Simulation summary

Lu2Sc2C3 (space group I2_13), temperature: 600, carriers: holes, doping: 19; r²SCAN; mobility of holes at 600 K by AMSET along the second-best axis: 82 cm²/(V s); share of polar phonons in the pure crystal's scattering of holes at 600 K: 97 %; rate at which polar phonons scatter holes in the pure crystal at 600 K: 66.8 per ps; mobility with 10¹⁹ holes per cm³ at 600 K by AMSET: 76 cm²/(V s); conductivity with 10¹⁹ holes per cm³ at 600 K by AMSET: 121 S/cm; peak power factor with holes at 600 K by AMSET along the best axis: 24.4 μW/(cm K²)